DFT results

LaGa3O6 (Pnma) / DFT-r2SCAN / volumetric mass density 5.84 g/cm^3 / signed distance to the hull of all other phases (positive above) 95 meV/atom / cohesive energy 5.38 eV atom⁻¹
YMnInO5 (No. 62) / r²SCAN+U / volumetric mass density 5.93 g/cm^3 / signed distance to the hull of all other phases (positive above) 71 meV/atom
CaMnBeP2 (No. 14) / DFT-r2SCAN / maximum local magnetic moment 3.71 Bohr magnetons / saturation magnetization 0.00 T / energy change from FM to the most stable non-FM ordering -308 meV per magnetic atom
Fe7Ta3O18 (P312), (0001) surface / DFT-r2SCAN (remark: may be polar) / surface energy 0.7 J/m²
LaYNi2Te5 (No. 10) / r²SCAN+rVV10 / volume per atom 25 Å³/atom
CoRh2 (Immm) / DFT-r2SCAN / maximum local magnetic moment 2.26 Bohr magnetons / saturation magnetization 1.13 T / magnitude of the spin polarization at the Fermi level 11 % / energy change from FM to the most stable non-FM ordering 16 meV per magnetic atom
HfZn3 (010) (No. 63) / DFT-r2SCAN / surface energy 1.5 J/m²
MgAl2Se4 (I-4) / AFQMC on cohesion (with the RPA's size correction) / E_coh (AFQMC) 3.95 eV atom⁻¹ / correlation fraction of the cohesive energy (E_coh^corr/E_coh) 34 %
CaLaMnTaO6 (No. 4) / r²SCAN+U / incompressibility 151 GPa
NaCaFe2Te4 (No. 10) / DFT-r2SCAN / total magnetic moment per atom 0.0 μB per atom
Mn2HSBr (I4mm) / DFT-HSE06 / theoretical direct band gap 1.98 eV
monoclinic copper difluoride / DFT-r2SCAN / volumetric mass density 4.90 g/cm^3 / signed distance to the hull of all other phases (positive above) -198 meV/atom / cohesive energy 3.69 eV atom⁻¹ [experimental value: density 4.85 g/cm³, cohesive energy 3.55 eV per atom (heats of formation)]